First-principles data

monoclinic hafnium(IV) oxide (P2_1/c), nearest-neighbor Nb_Hf–F_i pair, charge -2, spin 1, about C1 symmetry, nucleus: F with 3 Hf at 2.19 to 2.40 Å and 5 O at 2.28 to 2.51 Å, part of the defect, 3.26 Å from the atom with the most spin
functional: HSE06 hybrid DFT
net spin on the atom (in its Voronoi cell): 0.007 electrons
net p spin on the atom (in its PAW sphere): 0.001 electrons

amorphous SiO2 with 2.1 OSiMe3 and 2.1 OH per nm², band of the symmetric Si-O stretch of OH bonded to Si (mixed with the bend of OH bonded to Si; one mode per cell), 1.5 nm² cell
functional: DFT (PBEsol)
remark: one small patch, and a learned potential made the glass
mean length of the stretching bonds: 1.622 Å

transition state of the gas-phase protolysis WH2Cp2 + (CH3)2NNH2 → WH(CH3N(CH3)NH)Cp2 + H2, singlet path
functional: ωB97X-D3(BJ)
W-H distance (breaking bond): 2.36 Å
W-H Mayer bond order (breaking bond): 0.78
H-N distance (breaking bond): 1.06 Å
H-N Mayer bond order (breaking bond): 0.78
W-N distance (forming bond): 2.23 Å
W-N Mayer bond order (forming bond): 0.40

h-BN (P63/mmc), Si on B's site next to interstitial H, at the measured lattice, charge +1, spin 1/2, about Cs symmetry, nucleus: H with 1 N at 1.03 Å, part of the defect, 2.24 Å from the atom with the most spin
functional: DD-PBE0 on HSE06 geometries
remark: this charge is never the stable one
isotropic ¹H hyperfine coupling a: 26.2 MHz
axial ¹H hyperfine coupling b (A∥ = a + 2b): 3.03 MHz
net spin on the atom (in its Voronoi cell): 0.020 electrons

V_Ga near the interface of Al2SiO5 with the (0001) face of GaN, 0.8 Å into the GaN from interface 1, the Ga face, (0001), of GaN against Al2SiO5, at a site bonded to 3 N + 1 O
functional: HSE06 hybrid DFT
remark: one site in one model; the defect moves or rebonds away from this site
net spin moment (charge state +4): 1 μB
shortest distance across the vacancy, N-N (charge state +4): 1.09 Å
largest Hirshfeld spin of one atom, on N (charge state +4): 0.76 μB

Ta(CH3)NCl2* + H* → TaNCl2* + CH4* on the N-terminated ε-TaN(10-11) surface
functional: optB88-vdW//rev-vdW-DF2
remark: this method puts whole depositions too far uphill
reaction energy (each species adsorbed separately): 0.30 eV

H3O⁺-assisted aqueous reaction of H3PO4 with the low-k SiOCH model cluster Si(CH3)2(OH)-OSi(OH)3 that breaks the Si–O bond, 3 further explicit waters, etchant at 1 mol/L, its parts already together, associative path
functional: LC-ωPBE-D3(BJ)/SMD//B3LYP-D4
remark: this method missed its lab check; the change with temperature is unreliable
log10 of the Eyring rate per bond in s⁻¹ (80 °C, 1 mol/L of preassociated etchant): -2.8
log10 of the Eyring rate per bond in s⁻¹ (160 °C, 1 mol/L of preassociated etchant): -1.9

β-Si3N4(0001) with 6.0 NH2 and 6.0 NH per nm², after adding 5.3 HCl per nm², one impact of a neutral 25 eV Ar atom, incident along the normal, aimed at a point 0.1 Å from the highest Si atom, on a line that passes 1.22 Å from H 4.1 Å above the top and 0.33 Å from H 3.1 Å above the top, slab at 0 K
functional: r2SCAN molecular dynamics
remark: not checked against measurements; one trajectory, not a mean
exit angle of the reflected Ar (from the normal): 24 degrees
scattering angle of the reflected Ar (from its incident direction): 156 degrees

rutile GeO2 (P42/mnm) doped with W on 4.17% of the Ge sites (1.5×10²¹ cm⁻³), periodic array of neutral dopants, at the undoped r2SCAN lattice, site symmetry mmm, no spin-orbit coupling
functional: LAK on r2SCAN geometries
remark: not checked against measurements; another form is close in energy, and other methods may prefer it
calculated mean energy of the second-lowest majority-spin impurity band in the gap (above the valence band edge): 2.83 eV
calculated bottom of the second-lowest majority-spin impurity band in the gap (above the valence band edge): 2.80 eV
calculated top of the second-lowest majority-spin impurity band in the gap (above the valence band edge): 2.88 eV
filling of the second-lowest majority-spin impurity band in the gap: 100 %
share on W of the second-lowest majority-spin impurity band in the gap: 70 %
share on W's neighbors of the second-lowest majority-spin impurity band in the gap: 19 %

clean Si(001)-(2×1) surface, reaction GeH3Cl(g) → GeH3* + Cl* (dissociative adsorption; the two halves go to facing atoms of two dimer rows) at whichever two nearby dimer atoms give the lowest path (bare Si and bare Si), 2.36 nm² cell
functional: transition-state theory on rev-vdW-DF2//r2SCAN+rVV10
remark: r2SCAN+rVV10 missed its lab check on barriers; a state with two lone dangling bonds may have a lower, spin-polarized form; the saddle may be that of another motion
log10 of the rate constant of crossing the barrier in s⁻¹ (from the adsorbed state, 400 °C): 11.2
log10 of the rate constant of crossing the barrier in s⁻¹ (from the adsorbed state, 600 °C): 11.3
log10 of the rate constant of crossing the barrier in s⁻¹ (from the adsorbed state, 800 °C): 11.5

bare Pd(111), C atom (bonded to O and Mo, and to 2 Pd of the surface) of intact adsorbed Mo(CO)6, coverage 0.95 per nm²
functional: r2SCAN on r2SCAN+rVV10 geometries
remark: at best metastable, as a reacted form is lower
Bader charge of C (ground state): 0.70 e
Bader charge of C (with the core hole, counting its charge): -0.01 e
adsorbate's gain of Bader electrons with the core hole (which overstates the charge transfer): 1.11

Al2O3 on In0.5Ga0.5As(001) (cation-term.), O atom (bonded to 1 Si at 1.64 Å and 1 Al at 1.91 Å with an angle of 123°; bonded to the added Si; 0.4 Å into the amorphous Al2O3 from the interface) at a Ga dangling bond (backed by two As and one O) with Si in place of the Ga (charge +1; spin moment 1 μB; 0.5 Å into the In0.5Ga0.5As from the interface) in a stack
functional: r2SCAN ΔSCF on HSE06 geometries
remark: atoms' shifts narrowly missed their lab check; one small model of the interface; the alloy is an ordered stand-in; the mean of any spin-split line; the defect has rebonded away from its first site
core-level O 1s binding-energy shift (relative to the same atom without the defect): 0.98 eV

non-crystalline In–Ga–Zn oxide with [In]:[Ga]:[Zn] = 1:2:1, O atom (bonded to 4 In; 2.75 Å from the defect) at an O vacancy holding two H (charge +2; as one H on metal and a hydroxyl; the missing O was bonded to 2 In, 1 Ga and 1 Zn; nearest metals Zn at 2.0 Å, In at 2.2 Å, In at 2.3 Å, Ga at 2.5 Å and In at 3.4 Å)
functional: LAK on r2SCAN geometries
remark: such values missed their lab check; a learned potential made the glass
quadrupole coupling C_Q of ¹⁷O: -2.39 MHz

bilayer of GaSe-type GaInS2 (S-In-Ga-S from the bottom) on SnSe2 in AbC BccB stacking, sites lettered from the bottom, anions in capitals, strained to a common lattice
functional: optB86b-vdW
remark: not checked against measurements
valence band maximum relative to the vacuum above: -5.692 eV
conduction band minimum relative to the vacuum above: -5.078 eV

solid Ti(C9H27Si4)(NMe2)3 (C9H27Si4 has SMILES C[Si](C)(C)[Si-]([Si](C)(C)C)[Si](C)(C)C), molecular crystal, space group R3c, 2 formula units per primitive cell, hypothetical packing copied from the Hf analogue
functional: PBE0-D4//rev-vdW-DF2
remark: the same calculation in rev-vdW-DF2 missed its lab check on differences between like compounds
static sublimation energy (no vibrations): 112.3 kJ/mol
sublimation enthalpy at 298 K: 108.9 kJ/mol
D4 dispersion part of the static sublimation energy: 130.0 kJ/mol

clean NiSi(010) surface (indexed in Pnma with b as the shortest axis), B atom (bonded to 3 H, and to Si and 2 Ni of the surface) of intact adsorbed BH3, coverage 0.89 per nm²
functional: PBEsol ΔSCF on r2SCAN+rVV10 geometries
remark: not checked against measurements; the thin slab distorts; the surface is metastable, as it has a lower form
core-level B 1s binding-energy shift (relative to B bonded to 3 H in gaseous BH3, after adding the adsorbate-free surface's work function): -4.52 eV